NpS2Br2 (C2/m) by r2SCAN+rVV10 => average volume of neptunium atoms by Bader partitioning 18.8 Å3, average volume of sulfur atoms by Bader partitioning 27.8 Å3, average volume of bromine atoms by Bader partitioning 35.3 Å3
monoclinic thallium lanthanum manganese sulfide Tl3La2MnS6 (No. 12) by r2SCAN+rVV10 => average volume of thallium atoms by Bader partitioning 29.9 Å3, average volume of lanthanum atoms by Bader partitioning 21.2 Å3, average volume of manganese atoms by Bader partitioning 11.2 Å3, average volume of sulfur atoms by Bader partitioning 28.4 Å3